Computed values

With r2SCAN+rVV10, we obtain for a surface N atom (bonded to 5 Ta, and to Mo of the adsorbate; 0.6 Å below the adsorbate-free surface's top heavy atom) beside the adsorbed product of the step MoO2Cl2 → MoO2Cl* + Cl* on distorted form of the adsorbate-free c-TaN(100) surface (coverage 0.65 × 10¹⁴ cm⁻²) (remark: the thin slab distorts; the surface is metastable, as it has a lower form; the program warned about the relaxation's electronic state; the product may have lower forms) a d_min(N–Ta) of 2.16 Å, a longest N–Ta bond length of 2.33 Å and a bond length between surface N and adsorbate Mo of 2.26 Å.